compound, space group, case, functional, work function [eV]
Ga3Ta, -, "(100)-oriented slab, approximately 10 Å thick", optB86b-vdW, 4.6
NiPtGeSi, "P21/m, #11", "(010) facet, 5.4 Å thick film", GGA-PBEsol, 4.8
Mo5W2, "C2/m, #12", "(001) facet, 15.7 Å thick film", r2SCAN+SOC, 3.8
orthorhombic osmium diboride, "Pmmn, #59", "(100) facet, 7.2 Å thick film", GGA-PBEsol, 5.2
CuNi3Pt2, "P2/m, #10", "(001) facet, 18.7 Å thick film", GGA-PBEsol, 5.3
Ru2Cu3Al5, C2/m, "(110) surface, 15.9 Å film", GGA-PBEsol, 4.5
CoGa, -, "(110) film, about 12 Å thick, with Al for the outermost Ga", GGA-PBEsol, 4.9
AuHf2, -, "(110)-oriented slab, roughly 9 Å in thickness, outermost Au sites occupied by Cd", GGA-PBEsol, 4.4